Simulation summary

* low-density amorphous structure of InGaZnO₄ at 5.53 grams per cubic centimetre, In atom (neighbours O at 2.12, 2.17, 2.19, 2.24, 2.24 and 2.25 Å; nearest metal In at 3.19 Å; 2.73 Å from the defect) at interstitial H (charge +1; as a hydroxyl; nearest metals In at 2.7 Å, In at 2.7 Å, Ga at 2.9 Å, In at 3.6 Å and Ga at 4.0 Å): LAK on r2SCAN geometries (remark: such values missed their lab check, which had only other elements; a learned potential made the glass; the sign means little, as η is near 1) ¹¹⁵In quadrupolar coupling constant C_Q -159 MHz, ηQ 0.93
* amorphous oxide with a metal composition of In:Ga:Zn = 3:1:2, In atom (bonded to 5 O and 1 H; to 6 O without the defect; 2.24 Å from the defect) at interstitial H (charge -1; as H on metal; nearest metals Ga at 1.6 Å, In at 2.2 Å, Zn at 3.2 Å, Zn at 3.3 Å and Zn at 3.3 Å): HSE06 on r2SCAN geometries (remark: such values missed their lab check, which had only other elements; a learned potential made the glass; usually not the lowest form at this charge) ¹¹⁵In quadrupolar coupling constant C_Q -249 MHz